Mo substituting for Co at the coincidence interface of Si-terminated CoSi2(111) with β-Si3N4(0001) (one solute atom per 0.49 nm², matched at 4:1 surface cells, rotated by 0°, Si3N4 strained by -1.2% and -1.2%) was studied in r2SCAN (remark: not checked against measurements; an idealized interface, with no sites tried inside the Si3N4; depends on the coverage, as the cell is narrow; the fracture surfaces are metastable), where its free-surface segregation energy from its most stable form, off the lattice sites beside an empty Co site, in bulk CoSi2 (negative if bound) (solute on the CoSi2 fracture surface) equals -0.83 eV.
Within r2SCAN, Mo_Co at the Si-terminated CoSi₂(111)/N-terminated WC-type TaN(0001) coincidence interface (A = 0.86 nm² per solute, coincidence lattice of 7:12 surface meshes, azimuthal rotation 10.9°, TaN strained by -2.2% and -2.2%) (remark: not checked against measurements; an idealized interface, with no sites tried inside the TaN; a lower structure may exist; the clean interface may be only metastable; the conductor would break within itself first; the fracture surfaces are metastable) is found to have a free-surface segregation energy from its most stable form, off the lattice sites beside an empty Co site, in bulk CoSi2 (negative if bound) (solute on the CoSi2 fracture surface) of -0.76 eV.
Within r2SCAN+rVV10, Mg substituting for Co at the coincidence interface of Si-terminated CoSi2(111) with two sheets of graphene (one solute atom per 1.10 nm², matched at 3:7 surface cells, rotated by 10.9°, graphene strained by 0.1% and 0.1%) (remark: not checked against measurements; an idealized interface, with no sites tried inside the graphene) is found to have a free-surface segregation energy from its most stable form, off the lattice sites beside an empty Co site, in bulk CoSi2 (negative if bound) (solute on the graphene fracture surface) of -0.31 eV.